Calculated properties

Q: What does AM05 give for ordered Cd0.5Hg0.5S (R3m, no. 160)?
A: The calculated HOMO-LUMO gap is 0.070 eV.

Q: What does rSCAN give for phosphorus at the silicon position (P_Si) (next to 3 C and 1 Si) in Si3Ge2C3 (Cmm2, no. 35) (with 16.7% phosphorus)?
A: The calculated HOMO-LUMO gap is 0.000 eV.

Q: What does RPBE give for a neutral O vacancy (next to 1 Al) in ScBi2AlO6 (R3) (30-atom cell)?
A: The calculated HOMO-LUMO gap is 1.143 eV.

Task: estimate the HSE06@PBE result for neutral antisite aluminum on the antimony sublattice (Al_Sb) in Al3As2Sb (Cm, no. 8) (30-atom supercell).
Answer: calculated HOMO-LUMO gap 0.688 eV

Task: estimate the DFT (PBEsol) result for boron at the silicon position (B_Si) (site 5 of 6) in ordered Si0.5Ge0.5 (P3m1, no. 156) (with 16.7% boron).
Answer: calculated HOMO-LUMO gap 0.000 eV

Q: What does DFT (PBE) give for HfCrCuSe4 (P2/m, no. 10)?
A: The calculated HOMO-LUMO gap is 0.000 eV.

Q: What does HSE06@PBE give for neutral fluorine at an interstitial site (F_i) in γ-magnesium orthosilicate (28-atom supercell)?
A: The calculated HOMO-LUMO gap is 3.535 eV, the net spin magnetic moment per cell is 1 μB and the largest local magnetic moment (spin contribution) is 0.397 μB.

Task: estimate the r2SCAN meta-GGA result for a neutral Re vacancy in ReSTe (I-4m2) (24-atom cell).
Answer: calculated HOMO-LUMO gap 0.000 eV

Task: estimate the PBE0 result for a neutral H vacancy (site 2 of 2) in Mg3CdH5F3 (Amm2) (24-atom cell).
Answer: calculated HOMO-LUMO gap 1.835 eV, net spin magnetic moment per cell 1 μB and largest local magnetic moment (spin contribution) 0.157 μB

Task: estimate the HSEsol result for francisite (BiCu3Se2O8Cl).
Answer: calculated HOMO-LUMO gap 2.985 eV and largest local magnetic moment (spin contribution) 0.729 μB

Q: What does HSE06 hybrid DFT give for Sn4SSeTe2 (P2/m) (under -1.5% of biaxial strain in the (001) plane (on the ordered crystal's own axes))?
A: The calculated HOMO-LUMO gap is 0.091 eV.

Q: What does SCAN give for neutral hydrogen at an interstitial site (H_i) in beta-lithium nitride (24-atom supercell)?
A: The calculated HOMO-LUMO gap is 0.000 eV.

Task: estimate the LDA (VWN) result for CdZn3O4 (R3m).
Answer: calculated HOMO-LUMO gap 0.076 eV

Task: estimate the HSEsol result for a neutral tungsten vacancy defect (v_W) (site 1 of 2) in MoWS3Se (P3m1, no. 156) (36-atom supercell) (remark: doubtful: the moment doesn't fit the electron count, so bands are partly filled on this k-mesh).
Answer: calculated HOMO-LUMO gap 0.000 eV, net spin magnetic moment per cell 0.667 μB and largest local magnetic moment (spin contribution) 0.107 μB

Task: estimate the revPBE result for tin at the aluminum position (Sn_Al) in ordered Ga0.5Al0.5Sb (R3m, no. 160) (1 out of 7).
Answer: calculated HOMO-LUMO gap 0.000 eV

Task: estimate the rev-vdW-DF2 result for a neutral indium vacancy defect (v_In) (next to 3 As and 1 P) in In3P2As (P3m1, no. 156) (24-atom supercell).
Answer: calculated HOMO-LUMO gap 0.000 eV

Q: What does r2SCAN meta-GGA give for magnesium at the tin position (Mg_Sn) in ordered Si0.5Ge0.25Sn0.25 (R3m, no. 160) (1 out of 7)?
A: The calculated HOMO-LUMO gap is 0.000 eV.

Task: estimate the TPSS result for arsenic at the tellurium position (As_Te) in CdPbSTe (R3m, no. 160) (with 25% arsenic).
Answer: calculated HOMO-LUMO gap 0.000 eV

Q: What does PBE0 give for a neutral germanium vacancy defect (v_Ge) (site 1 of 2) in ordered Ge1.5Si1.5N4 (C2, no. 5) (28-atom supercell)?
A: The calculated HOMO-LUMO gap is 2.103 eV, the net spin magnetic moment per cell is 4 μB and the largest local magnetic moment (spin contribution) is 0.526 μB.

Q: What does DFT-LDA give for ordered MoS0.75Te1.25 (P3m1, no. 156)?
A: The calculated HOMO-LUMO gap is 0.044 eV.

Task: estimate the B3LYP result for a neutral silver vacancy defect (v_Ag) (next to 3 Br and 3 Cl) in LiAg2Cl2Br (P3m1, no. 156) (24-atom supercell).
Answer: calculated HOMO-LUMO gap 0.000 eV and largest local magnetic moment (spin contribution) 0.091 μB

Q: What does r2SCAN meta-GGA give for antimony at the sulfur position (Sb_S) in NbSeSBr2 (C2/m, no. 12) (1 out of 6)?
A: The calculated HOMO-LUMO gap is 0.536 eV.

Q: What does PBE+rVV10L give for gallium at the germanium position (Ga_Ge) (site 1 of 3) in ordered GeS0.25Te0.75 (Cm, no. 8) (with 12.5% gallium)?
A: The calculated HOMO-LUMO gap is 0.000 eV.

Task: estimate the DFT (PBEsol) result for lead at the indium position (Pb_In) (next to 4 As) in In3PAs2 (I-4m2, no. 119) (16.7% Pb doping, -1.5% biaxial strain in the (001) plane).
Answer: calculated HOMO-LUMO gap 0.000 eV